{"formula": "monoclinic Rb3ErY2S6", "sg": "C2/m", "xc": "r2SCAN+rVV10", "hole effective mass along the b axis [m_e]": 0.66, "hole effective mass along the a axis [m_e]": 0.66, "hole effective mass m_h* normal to the (001) plane [m_e]": 4.5}
{"formula": "tetragonal Hf2NiPdCu2Al2", "sg": "P-4m2", "xc": "r2SCAN", "electronic density of states N(E_F) with SO coupling [per eV per atom]": 0.38}
{"formula": "cubic NbMoCr4", "sg": "F-43m", "xc": "r2SCAN", "mean atoms-in-molecules (AIM) basin volume for Nb [Å3]": 14.2, "mean atoms-in-molecules (AIM) basin volume for Mo [Å3]": 16.7, "mean atoms-in-molecules (AIM) basin volume for Cr [Å3]": 12.3}
{"formula": "orthorhombic TiMoB4", "sg": "Immm", "xc": "r2SCAN", "imaginary part of the interband dielectric function at 0.5 eV": 57, "imaginary part of the interband dielectric function at 0.75 eV": 49, "imaginary part of the interband dielectric function at 1 eV": 66, "imaginary part of the interband dielectric function at 1.25 eV": 44, "imaginary part of the interband dielectric function at 1.5 eV": 29, "imaginary part of the interband dielectric function at 2 eV": 19}
{"formula": "orthorhombic MgHf3N", "sg": "Cmcm", "xc": "r2SCAN", "imaginary part of the interband dielectric function at 0.5 eV": 35, "imaginary part of the interband dielectric function at 0.75 eV": 29, "imaginary part of the interband dielectric function at 1 eV": 20, "imaginary part of the interband dielectric function at 1.25 eV": 22, "imaginary part of the interband dielectric function at 1.5 eV": 19, "imaginary part of the interband dielectric function at 2 eV": 19}
{"formula": "Cu5AlP", "sg": "P4/mmm", "xc": "r2SCAN", "interband ε_2 averaged over 800–2500 nm": 28}
{"formula": "K2NaAgF6", "sg": "Fm-3m", "xc": "r2SCAN", "energy separation to the next valence band of the same spin [eV]": 0.00}
{"formula": "orthorhombic Cs2CuF4", "sg": "Cmce", "xc": "r2SCAN shifted to the HSE06 gap", "direct absorption onset at α = 1 μm⁻¹ [eV]": 5.33, "calculated energy difference ΔE (absorption onset minus band gap) [eV]": 0.21, "direct absorption onset at α = 10 μm⁻¹ [eV]": 5.33, "direct absorption coefficient at 589 nm [per μm]": 0.00, "η_max of an ideal 0.5 μm thick solar cell (direct transitions only) [%]": 0.0}
{"formula": "monoclinic C5H5BrCuN3O2", "sg": "P21/c", "xc": "r2SCAN+rVV10", "d_NN(N–H) [angstrom]": 1.01, "d_NN(C–H) [angstrom]": 1.08, "d_NN(O–N) [angstrom]": 1.23, "d_NN(C–N) [angstrom]": 1.33, "C–C nearest-neighbor distance [angstrom]": 1.36, "d_NN(Cu–N) [angstrom]": 2.00}
{"formula": "orthorhombic Sr2Rh2Al", "sg": "Immm", "xc": "r2SCAN", "reflectance at 450 nm [%]": 43, "reflectance at 550 nm [%]": 45, "reflectance at 633 nm [%]": 47, "reflectance at 650 nm [%]": 48}
{"formula": "tetragonal CaIrBi2", "sg": "P4/nmm", "xc": "r2SCAN+rVV10", "imaginary part of the interband dielectric function at 3 eV": 9.3, "imaginary part of the interband dielectric function at 5 eV": 8.6}
{"formula": "trigonal LiYBe2H8", "sg": "P-3m1", "xc": "r2SCAN", "E_f [eV atom⁻¹]": -0.35}
{"formula": "trigonal K3DyOs2O9", "sg": "P-3m1", "xc": "r2SCAN", "density of electronic states at ε_F [per eV per atom]": 0.27}
{"formula": "tetragonal TaPt9Ga2", "sg": "P4/mmm", "xc": "r2SCAN", "Ta 5d electron count per atom (filled states)": 3.7, "E_F-referenced center of mass of the occupied Ta 5d partial DOS [eV]": -4.30, "Pt 5d electron count per atom (filled states)": 8.9, "E_F-referenced center of mass of the occupied Pt 5d partial DOS [eV]": -3.71, "Ga 4s electron count per atom (filled states)": 1.3, "E_F-referenced center of mass of the occupied Ga 4s partial DOS [eV]": -7.00}
{"formula": "Ni12Pt3Zn", "sg": "P4/mmm", "xc": "r2SCAN", "magnetic moment on the zinc atom [Bohr magnetons]": -0.04}
{"formula": "rhombohedral Ca2N (dicalcium nitride)", "sg": "R-3m", "xc": "r2SCAN+rVV10", "CIELAB lightness L*": 52, "CIELAB a*": -2, "CIE b*": -1, "C*_ab": 2}